Computed values

EAM (force field) gives the (010) surface of orthorhombic NiPdFe (Imm2, No. 44) (thickness t = 8.8 Å) a specific surface energy of 1.71 J m⁻².
MACE-MPA-0 (machine-learned potential) gives a substitutional Fe impurity at the Sn site in trigonal SnHfS2Se2 (P3m1, No. 156) (1-in-4 replacement) (remark: doubtful: it includes the strain energy of another functional's geometry) a substitutional energy of 0.26 eV.